Calculations on the Zr(Hf) defect (next to 1 C and 4 N) in monoclinic Hf8C3N4 (C2/m, no. 12) (site fraction 1/16) with DFT (r2SCAN) yield a D(E) averaged from about 0.4 eV below to about 0.4 eV above EF of 0.234 states/eV per atom.
With DFT (PBEsol), we obtain for EuCa2SnPb3 (C2/c) a D(E) averaged from about 0.4 eV below to about 0.4 eV above EF of 1.167 states/eV per atom, a spin polarization P close to the Fermi level of 57.82 %, a maximum local spin moment of 6.915 Bohr magnetons and an energy of mixing ΔE_mix (reference states: EuCa2Sn4 and EuCa2Pb4, both in space group Immm) of 0.690 meV atom⁻¹.
With r2SCAN+rVV10, we obtain for the W(Cr) defect in tetragonal intermetallic CrPd2Au (P4/mmm, no. 123) (site fraction 1/8) a D(E) averaged from about 0.4 eV below to about 0.4 eV above EF of 0.696 states/eV per atom, a spin polarization P close to the Fermi level of 69.61 %, a net spin magnetisation per cell of 26.72 Bohr magnetons and a maximum local spin moment of 3.740 Bohr magnetons.
Calculations on tetragonal intermetallic Ti5ZnAl4 (P4/mmm, no. 123) with DFT (r2SCAN) yield a D(E) averaged from about 0.4 eV below to about 0.4 eV above EF of 0.828 states/eV per atom.
With hybrid DFT (HSE06), we obtain for a neutral C interstitial in Ir3Cu (C2/m) (36-atom cell) a D(E) averaged from about 0.4 eV below to about 0.4 eV above EF of 0.525 states/eV per atom.
With r2SCAN-L, we obtain for Li substituting for Pd in PdAl (P213) (1 in 16) a D(E) averaged from about 0.4 eV below to about 0.4 eV above EF of 0.244 states/eV per atom.
Calculations on the Rb(Ba) defect in cubic perovskite BaNbO3 (site fraction 1/8) with hybrid DFT (HSE06) yield a D(E) averaged from about 0.4 eV below to about 0.4 eV above EF of 0.225 states/eV per atom.
Calculations on ZrAg5 (P4/mmm) with AM05 yield a D(E) averaged from about 0.4 eV below to about 0.4 eV above EF of 0.498 states/eV per atom.